PBEsol predicts that ilmenite-type ZnSiO3 in R-3 has a theoretical widest gap near the Fermi level of 3.853 eV and a theoretical gap between filled and empty levels of 3.853 eV.
LDA gives the point defect Re_Bi in Bi2Ge3O9 in #176 (1 of 4 replaced) (remark: doubtful) a theoretical widest gap near the Fermi level of 1.896 eV.
HSE06 predicts that the point defect Pt_Si in pyrite-type SiN2 (12.5% Pt doping) has a theoretical widest gap near the Fermi level of 4.855 eV and a theoretical gap between filled and empty levels of 4.855 eV.
HSE06 gives Zr substituting for Al (site 2 of 2) in CaAl2O4 in P21/m (1 in 8) a theoretical widest gap near the Fermi level of 4.958 eV, a theoretical gap between filled and empty levels of 1.166 eV and a net spin moment of the cell of 1 μB.